Computed values

[r²SCAN] In7GaO12 [R-3]: formation energy per atom = -1.86 eV atom⁻¹
[r2SCAN+rVV10] hexagonal MgIn4Sn [P-6m2, No. 187]: formation energy per atom = 0.02 eV atom⁻¹
[r2SCAN+D4] trigonal Al2ZrTe4 [P-3m1, No. 164]: formation energy per atom = -0.60 eV atom⁻¹
[HSE06] Ag15Be8AuGe8O32 [I-4]: formation energy per atom = -1.35 eV atom⁻¹
[r2SCAN+rVV10] rhombohedral BiAlO3 [R3c]: formation energy per atom = -2.34 eV atom⁻¹
[r²SCAN] tetragonal Hf2SiAs3 [P-4m2, No. 115]: formation energy per atom = -0.80 eV atom⁻¹
[r²SCAN] orthorhombic CuTcO4 [Cmcm, No. 63]: formation energy per atom = -1.29 eV atom⁻¹
[r²SCAN] Ni3Pd [P4/nmm]: formation energy per atom = 0.04 eV atom⁻¹
[r²SCAN] orthorhombic Ba3AgCdS3F3 [Pmm2, No. 25]: formation energy per atom = -2.52 eV atom⁻¹
[r2SCAN+rVV10] tetragonal Ba5BeB2N6 [P4/mmm, No. 123]: formation energy per atom = -1.13 eV atom⁻¹
[r2SCAN+rVV10] monoclinic Cu2S [P21, No. 4]: formation energy per atom = -0.20 eV atom⁻¹; vs lab value: Cu2S (chalcocite, P21/c): formation enthalpy -79.5 kJ/mol (298.15 K)
[r²SCAN] orthorhombic Li6ZnO4 [Cmcm, No. 63]: formation energy per atom = -1.89 eV atom⁻¹